PBE0-D3(BJ) run on gas-phase reaction Ru(C6H6)(dmbd) → Ru(dmbd) + C6H6, dmbd: 2,3-dimethylbutadiene finished: r_min(Ru–C), leaving ligand, reactant = 2.189 Å, upper end of the range of Ru–C distances to the leaving ligand in the optimized reactant structure = 2.222 Å, total WMBO to the leaving ligand = 1.87, total Bader charge of the departing ligand in the reactant complex = -0.21 e, ΔE_elec for dissociation into unrelaxed fragments = 333 kJ mol⁻¹
PBE0-D3(BJ) run on the gas-phase reaction RuCpMe(CO)2 → RuMe(CO)2 + Cp finished: r_min(Ru–C), leaving ligand, reactant = 2.262 Å, upper end of the range of Ru–C distances to the leaving ligand in the optimized reactant structure = 2.269 Å, total WMBO to the leaving ligand = 1.11, total Bader charge of the departing ligand in the reactant complex = -0.21 e, ΔE_elec for dissociation into unrelaxed fragments = 504 kJ mol⁻¹
PBE0-D3(BJ) run on gas-phase reaction Ru(C5Me5)2 → Ru(C5Me5) + C5Me5 finished: r_min(Ru–C), leaving ligand, reactant = 2.168 Å, upper end of the range of Ru–C distances to the leaving ligand in the optimized reactant structure = 2.171 Å, total WMBO to the leaving ligand = 1.62, total Bader charge of the departing ligand in the reactant complex = -0.29 e, ΔE_elec for dissociation into unrelaxed fragments = 636 kJ mol⁻¹
PBE0-D3(BJ) run on the gas-phase reaction RuCpCl(CO)2 → RuCl(CO)2 + Cp finished: r_min(Ru–C), leaving ligand, reactant = 2.208 Å, upper end of the range of Ru–C distances to the leaving ligand in the optimized reactant structure = 2.262 Å, total WMBO to the leaving ligand = 1.33, total Bader charge of the departing ligand in the reactant complex = -0.09 e, ΔE_elec for dissociation into unrelaxed fragments = 488 kJ mol⁻¹
PBE0-D3(BJ) run on gas-phase reaction Ru(PhEt)(cod) → Ru(PhEt) + cod, PhEt: ethylbenzene, cod: 1,5-cyclooctadiene finished: r_min(Ru–C), leaving ligand, reactant = 2.124 Å, upper end of the range of Ru–C distances to the leaving ligand in the optimized reactant structure = 2.138 Å, total WMBO to the leaving ligand = 2.19, total Bader charge of the departing ligand in the reactant complex = -0.47 e, ΔE_elec for dissociation into unrelaxed fragments = 527 kJ mol⁻¹
PBE0-D3(BJ) run on the gas-phase reaction Ru(PhEt)(dmbd) → Ru(PhEt) + dmbd, PhEt: ethylbenzene, dmbd: 2,3-dimethylbutadiene finished: r_min(Ru–C), leaving ligand, reactant = 2.128 Å, upper end of the range of Ru–C distances to the leaving ligand in the optimized reactant structure = 2.138 Å, total WMBO to the leaving ligand = 1.97, total Bader charge of the departing ligand in the reactant complex = -0.44 e, ΔE_elec for dissociation into unrelaxed fragments = 561 kJ mol⁻¹
PBE0-D3(BJ) run on gas-phase reaction Ru(PhEt)(tBu-dad) → Ru(tBu-dad) + PhEt, PhEt: ethylbenzene, tBu-dad: 1,4-di-tert-butyl-1,4-diazabutadiene finished: r_min(Ru–C), leaving ligand, reactant = 2.196 Å, upper end of the range of Ru–C distances to the leaving ligand in the optimized reactant structure = 2.221 Å, total WMBO to the leaving ligand = 2.01, total Bader charge of the departing ligand in the reactant complex = -0.24 e, ΔE_elec for dissociation into unrelaxed fragments = 363 kJ mol⁻¹
PBE0-D3(BJ) run on gas-phase reaction Ru(acac)2(cod) → Ru(acac)2 + cod, acac: acetylacetonato, cod: 1,5-cyclooctadiene finished: r_min(Ru–C), leaving ligand, reactant = 2.165 Å, upper end of the range of Ru–C distances to the leaving ligand in the optimized reactant structure = 2.169 Å, total WMBO to the leaving ligand = 1.92, total Bader charge of the departing ligand in the reactant complex = -0.04 e, ΔE_elec for dissociation into unrelaxed fragments = 445 kJ mol⁻¹